{"formula": "SiO2(101) (α-cristobalite, 4.9 single silanols/nm²)", "case": "band of the skeletal bend at O bonded to C and Hf (mixed with the skeletal bend at Hf bonded to five O; rock of CH3 bonded to C; 2 modes per cell) at the reacting site after the step O-H* + Hf(OEt)4 → O-Hf(OEt)3* + EtOH, in-plane cell area of 1.6 nm²", "xc": "rev-vdW-DF2", "remark": "not checked against measurements; the product may have lower forms", "surface-normal component of the infrared intensity per cell [km/mol]": 20}
{"formula": "OH-terminated α-Al2O3(0001) with 15.3 bridging OH nm⁻²", "case": "band of the umbrella of CH3 bonded to Si (3 modes per cell) at the reacting site before the step O-SiMe3* + AlMe3 → O-AlMe2* + SiMe4 (earlier: SiMe3(NMe2) binds at O-H and loses NMe2 as HNMe2), in-plane cell area of 1.4 nm²", "xc": "PBEsol", "remark": "not checked against measurements; rough, from few k-points", "absolute IR intensity A per cell (E ∥ surface, both directions summed) [km/mol]": 100}
{"formula": "silicon (111) surface terminated with one OH group per outermost atom", "case": "band of the symmetric C-H stretch of CH3 bonded to Si (3 modes per cell) at the reacting site after the step O-H* + SiMe3(NMe2) → O-SiMe3* + HNMe2, in-plane cell area of 1.2 nm²", "xc": "PBEsol", "remark": "not checked against measurements; an idealized termination; the product may have lower forms; rough, from few k-points", "absolute IR intensity A per cell (E ∥ surface, both directions summed) [km/mol]": 32}
{"formula": "amorphous InGaZnO4 with a surface OH density of 6.9 nm⁻²", "case": "band of the O-H stretch of OH bonded to Ga and Si (one mode per cell) at the reacting site after the step O-SiH2(NHtBu)* + H2O → O-SiH2(OH)* + tBuNH2 (earlier: SiH2(NHtBu)2 binds at O-H and loses NHtBu as tBuNH2), in-plane cell area of 1.2 nm²", "xc": "rev-vdW-DF2", "remark": "not checked against measurements; one small patch, and a learned potential made the glass; the product may have lower forms", "surface-normal component of the infrared intensity per cell [km/mol]": 29}
{"formula": "hydroxylated hexagonal La2O3(0001) at a coverage of 10.0 OH per nm²", "case": "band of the O-H stretch of weakly hydrogen-bonded OH bonded to two La (one mode per cell) at the reacting site before the step O-H* + HfCl4 → O-HfCl3* + HCl, in-plane cell area of 1.2 nm²", "xc": "rev-vdW-DF2", "remark": "not checked against measurements; one of several forms of this termination", "surface-normal component of the infrared intensity per cell [km/mol]": 0.0}
{"formula": "bare Ru(0001) surface", "case": "band of the symmetric Ru-N stretch of N bonded to two C and two Ru (mixed with the Ru-C stretch of CH2 bonded to N and Ru; one mode per cell) at the reacting site after the step NMe2* → MeN=CH2* + H* (earlier: NMe2 is adsorbed alone), in-plane cell area of 1.0 nm²", "xc": "PBEsol", "remark": "not checked against measurements; the product may have lower forms", "surface-normal component of the infrared intensity per cell [km/mol]": 0.1}
{"formula": "otherwise clean Si0.75Ge0.25(001)-2×1", "case": "band of the Si-Cl stretch of Cl bonded to Si (one mode per cell) at the reacting site before the step Cl* + H* → HCl(g) (at the two atoms of one dimer (Si-Cl and Si-H)), in-plane cell area of 2.4 nm²", "xc": "rev-vdW-DF2", "remark": "not checked against measurements", "surface-normal component of the infrared intensity per cell [km/mol]": 22}
{"formula": "bare W(110) surface", "case": "band of the W-O stretch of O bonded to Mo and W (mixed with the Mo-O stretch of O bonded to Mo and W; one mode per cell) at the reacting site after the step MoOCl4 → MoOCl3* + Cl*, in-plane cell area of 1.1 nm²", "xc": "r2SCAN+rVV10", "remark": "not checked against measurements; the product may have lower forms", "surface-normal component of the infrared intensity per cell [km/mol]": 8.5}
{"formula": "β-Si3N4(0001) with NH2 and NH coverages of 6.0 and 6.0 nm⁻²", "case": "band of the Si-N stretch of NH2 bonded to Mo and Si (one mode per cell) at the reacting site after the step Mo(CO)6 → Mo(CO)5* + CO, in-plane cell area of 1.5 nm²", "xc": "PBEsol", "remark": "not checked against measurements; the product may have lower forms", "surface-normal component of the infrared intensity per cell [km/mol]": 51}
{"formula": "hydroxyl-terminated bixbyite In2O3(111) with 3.4 bridging OH groups per square nanometer", "case": "band of the bend of OH bonded to Hf and In (mixed with the Hf-O stretch of OH bonded to Hf and In; the lower in wavenumber of 2 such; one mode per cell) at the reacting site after the step O-H* + HfCl4 → O-HfCl3* + HCl, in-plane cell area of 1.8 nm²", "xc": "rev-vdW-DF2", "remark": "not checked against measurements; noisy force constants; the product may have lower forms", "surface-normal component of the infrared intensity per cell [km/mol]": 0.1}
{"formula": "Ge(100)-(2×1) surface made up of H–Ge–Ge–SH dimers with all SH groups on one side of the row", "case": "band of the S-H stretch of SH bonded to Ge and Hf (one mode per cell) at the reacting site after the step S-H* + HfCl4 → S-HfCl3* + HCl, in-plane cell area of 1.3 nm²", "xc": "rev-vdW-DF2", "remark": "not checked against measurements; the product may have lower forms", "surface-normal component of the infrared intensity per cell [km/mol]": 0.4}
{"formula": "Si0.5Ge0.5(100) in which the dimer Si carries OH and the dimer Ge carries H, alternating sides along the row", "case": "band of the rock of CH3 bonded to N (mixed with the antisymmetric deformation of CH3 bonded to N; the highest in wavenumber of 3 such; 3 modes per cell) at the reacting site after the step O-H* + Hf(NMe2)4 → O-Hf(NMe2)3* + HNMe2, in-plane cell area of 1.2 nm²", "xc": "r2SCAN+rVV10", "remark": "not checked against measurements; one random arrangement of the alloy; the product may have lower forms", "surface-normal component of the infrared intensity per cell [km/mol]": 11}
{"formula": "bare Mo(110) surface", "case": "band of the umbrella of CH3 bonded to Si (one mode per cell) at the reacting site after the step SiHMe3 → SiMe3* + H*, in-plane cell area of 1.1 nm²", "xc": "rev-vdW-DF2", "remark": "not checked against measurements; the product may have lower forms", "surface-normal component of the infrared intensity per cell [km/mol]": 1.2}
{"formula": "bare Ir(111)", "case": "band of the C-H stretch of CH3 bonded to C (the higher in wavenumber of 2 such; one mode per cell) at the reacting site after the step Pt(MeCp)Me3 → Pt(MeCp)Me2* + Me*, 1.0 nm² cell", "xc": "PBEsol", "remark": "not checked against measurements; other bonds also changed, which the equation doesn't show; the product may have lower forms", "surface-normal component of the infrared intensity per cell [km/mol]": 1.8}
{"formula": "hydroxylated monoclinic HfO2(-111) slab carrying 2.3 bridging and 2.3 terminal OH groups per square nanometer", "case": "band of the O-H stretch of hydrogen-bonded OH bonded to two Hf (2 modes per cell) at the reacting site before the step O-H* + SiCl4 → O-SiCl3* + HCl, in-plane cell area of 1.3 nm²", "xc": "rev-vdW-DF2", "remark": "not checked against measurements", "surface-normal component of the infrared intensity per cell [km/mol]": 74}
{"formula": "bare GaAs(110)", "case": "band of the Ga-O stretch of O bonded to Ga and Mo (mixed with the skeletal bend at Mo bonded to As, Cl and two O; skeletal bend at Ga bonded to three As and O; one mode per cell) at the reacting site after the step MoO2Cl2 → MoO2Cl* + Cl*, 1.4 nm² cell", "xc": "rev-vdW-DF2", "remark": "not checked against measurements; the product may have lower forms", "surface-normal component of the infrared intensity per cell [km/mol]": 0.2}
{"formula": "hydroxylated monoclinic ZrO2(-111), with 4.5 bridging OH per nm²", "case": "band of the Zr-O stretch of O bonded to Mo and three Zr (mixed with the Mo-O stretch of O bonded to Mo and three Zr; Zr-O stretch of O bonded to Mo and Zr; one mode per cell) at the reacting site after the step O-H* + MoO2Cl2 → O-MoO2Cl* + HCl, 1.3 nm² cell", "xc": "rev-vdW-DF2", "remark": "not checked against measurements; the product may have lower forms; less sure, as it couples to atoms that were held", "surface-normal component of the infrared intensity per cell [km/mol]": 1.5}